Calculated properties

| Compound | Symmetry | Case | Functional | Remark | Substitution energy [eV] |
|---|---|---|---|---|---|
| tetragonal Zr5Te4 | I4/m, no. 87 | Mn-for-Zr substitution (12-fold site), 1 in 15 | MACE-MPA-0 (machine-learned potential) | - | 1.4 |
| rocksalt CdSe | - | Gd-for-Cd substitution, 1 in 16 | BEEF-vdW | doubtful: it includes the strain energy of another functional's geometry | -3.8 |
| BaIr2B2 | I4/mmm | Cl substituting for B, 1 in 10 | SevenNet-0 (machine-learned potential) | - | -0.7 |
| hexagonal GaCuAg | P-6m2, no. 187 | Ge-for-Ga substitution, 1 in 12 | PET-MAD-S 1.6 (machine-learned potential) | - | 0.6 |
| SrInP | P3m1 | Zn substituting for In, 1 in 9 | PET-OMAD-S (machine-learned potential) | - | 0.5 |
| tetragonal Zn5AgAu8 | I-4, no. 82 | In-for-Zn substitution (site 1 of 2), 1 in 10 | PET-OMat-S (machine-learned potential) | - | 0.3 |
| NiAs-type TiSe | P63/mmc | Cd substituting for Ti, 1 in 18 | DFT (r2SCAN) | - | 2.5 |
| In2S2Se | I41md | P substituting for S, 1 in 16 | TM | doubtful: it includes the strain energy of another functional's geometry | 2.3 |
| rhombohedral Zn4Mg3Se7 | R3m, no. 160 | As-for-Se substitution (site 7 of 7), 1 in 21 | hybrid DFT (HSE06) | - | 3.1 |
| tetragonal GaZn2AuBa | I4mm, no. 107 | Ca-for-Ba substitution, 1 in 5 | MACE-MPA-0 (machine-learned potential) | - | 0.1 |
| tetragonal AlInCu2Ni2Ti2 | P-4m2, no. 115 | W-for-Ti substitution (14-fold site), 1 in 8 | BEEF-vdW | doubtful: it includes the strain energy of another functional's geometry | 1.9 |
| tetragonal Y4SiSb2 | I-42d, no. 122 | Hf-for-Y substitution, 1 in 16 | r2SCAN-L | doubtful: it includes the strain energy of another functional's geometry | 1.3 |